Computed values

PBEsol, harmonic predicts that AuBPt3 (space group P-62m) (element: Pt) has a root-mean-square displacement of Pt along one axis at 298 K by PBEsol of 0.079 Å.